Computed values

At the HSE level, hydrogen interstitial close to the amorphous La2O3/amorphous SiO2 interface (depth of 4.0 Å in amorphous La2O3 from interface 1, 1 O neighbor(s) in charge state +2, 2 La neighbor(s) in charge state -1) (remark: one site in one model; a metastable level; the glass itself may hold the carrier; the H stays a proton, with its electrons on the stack's own atoms; a charge may be bound only by the small cell; this method missed its lab check) shows a transition level above valence band of amorphous La2O3 (+1/0) of 4.12 eV, a transition level below conduction band of amorphous La2O3 (+1/0) of 0.60 eV, a transition level above valence band of amorphous SiO2 (+1/0) of 6.25 eV and a transition level below conduction band of amorphous SiO2 (+1/0) of 1.23 eV.